the tetragonal Mg<sub>2</sub>Rh(1 1 0) surface (space group #139) (4.5 Å thick film) was studied in r2SCAN+rVV10, where its density of states within about 0.2 eV of the Fermi level equals 0.679 states/eV per atom. the orthorhombic In<sub>4</sub>GeS<sub>3</sub>(0 0 1) surface (space group #59) (8.5 Å thick film) was studied in hybrid DFT (HSE06) (remark: doubtful), where its work function equals 4.39 eV. triclinic K<sub>2</sub>Li<sub>2</sub>TiS<sub>4</sub> (space group #1) was studied in DFT (r2SCAN), where its calculated band gap equals 0.73 eV. Within DFT (PBEsol), monoclinic Ni<sub>2</sub>AlP (space group #14) is found to have a formation energy of -0.62 eV/atom. orthorhombic MnRh<sub>6</sub>Al<sub>5</sub> (space group #65) was studied in HSE12s, where its calculated band gap equals 0.00 eV. orthorhombic HfZrTi<sub>2</sub>Ge<sub>2</sub> (space group #42) was studied in SG4, where its density of states within about 0.4 eV of the Fermi level equals 0.925 states/eV per atom. A neutral Vac<sub>Ga</sub> center in trigonal Ti<sub>3</sub>Co<sub>2</sub>Ga<sub>3</sub> (space group #157) (supercell of 24 atoms) was studied in AM05, where its density of states within about 0.4 eV of the Fermi level equals 0.680 states/eV per atom. A neutral Vac<sub>Mg</sub> center in trigonal MgRh<sub>2</sub>ZnGa<sub>2</sub> (space group #164) (supercell of 36 atoms) was studied in DFT (r2SCAN), where its density of states within about 0.4 eV of the Fermi level equals 0.398 states/eV per atom. A neutral Pd<sub>In</sub> center in tetragonal SrPd<sub>2</sub>InSi (space group #129) (30-atom supercell, referenced to the pure elements) was studied in DFT (r2SCAN), where its formation energy equals 0.16 eV. A Ge<sub>Sb</sub> center (site 3 of 3) in rhombohedral InGa<sub>4</sub>As<sub>2</sub>Sb<sub>3</sub> (space group #160) (1/9 substitution) was studied in DFT (r2SCAN), where its lattice constant a equals 4.240 Å, its lattice constant c equals 52.23 Å, its mean distance from the doped site to its 4 nearest neighbours equals 2.495 Å and its change in volume per atom equals -1.610 %. the monoclinic In<sub>2</sub>PSb(0 1 0) surface (space group #8) (8.8 Å thick film) was studied in hybrid DFT (HSE06), where its mean distance to the nearest neighbour equals 2.606 Å, its distance between the film's outermost nuclei equals 7.473 Å and its shortest distance between two atoms equals 2.517 Å. Within DFT (r2SCAN), Sb substituting for Ge in Heusler FeCo2Ge (space group Fm-3m) (1 in 8) is found to have a density of states within about 0.4 eV of the Fermi level of 0.312 states/eV per atom, a net spin moment of the cell of 49 μB and a largest spin moment on one atom of 3.178 μB. Within BLYP, the cubic CuPtSb(1 1 0) surface (space group #216) (12.9 Å thick film) (remark: doubtful: it includes the strain energy of another functional's geometry) is found to have a surface energy of 0.47 J/m2. Within DFT (r2SCAN), a neutral Vac<sub>La</sub> center (17-fold site) in orthorhombic La<sub>4</sub>NiGa<sub>3</sub> (space group #25) (supercell of 32 atoms) is found to have a density of states within about 0.4 eV of the Fermi level of 0.895 states/eV per atom. Within DFT (PBEsol), a La<sub>Ca</sub> center (9-fold site) in orthorhombic Ca<sub>5</sub>Cu<sub>2</sub>Cd (space group #69) (1/20 substitution) is found to have a substitution energy of 0.23 eV. Within HSE12, the hexagonal BaNi<sub>2</sub>Si(10-10) surface (space group #194) (13.9 Å thick film) is found to have a work function of 2.78 eV. Within DFT (r2SCAN), Ti3Co2Si3 (space group Cmcm) is found to have a formation energy of -0.75 eV/atom. A (001)-cut slab of ThN (thickness ~13 Å, Zr replacing the outermost Th atoms) was studied in PBEsol+SOC, where its work function equals 2.94 eV. A neutral Ta<sub>W</sub> center in orthorhombic TaNbWMo (space group #35) (36-atom supercell, referenced to the pure elements) was studied in optB88-vdW (remark: doubtful: it includes the strain energy of another functional's geometry), where its formation energy equals 0.03 eV. Within DFT (PBEsol), a W<sub>Zr</sub> center in tetragonal ZrS (space group #129) (1/16 substitution) is found to have a substitution energy of 3.60 eV. Within HISS, a neutral O<sub>i</sub> center in rhombohedral BaPt<sub>2</sub>CuGa<sub>4</sub> (space group #166) (supercell of 32 atoms) is found to have a density of states within about 0.4 eV of the Fermi level of 0.309 states/eV per atom. Within r2SCAN+rVV10, the orthorhombic TlFeBr<sub>3</sub>(0 0 1) surface (space group #62) (15.1 Å thick film) is found to have an ionization potential of 4.99 eV. Within DFT (r2SCAN), the orthorhombic Pt<sub>6</sub>Ni<sub>5</sub>Si(0 1 0) surface (space group #65) (17.3 Å thick film) (remark: doubtful) is found to have a density of states within about 0.2 eV of the Fermi level of 0.945 states/eV per atom and a spin polarisation near the Fermi level of -63.87 %. Within DFT (r2SCAN), the rhombohedral Co<sub>5</sub>NiCu(11-20) surface (space group #160) (3.7 Å thick film) is found to have a magnetic moment of 1.50 μB/atom.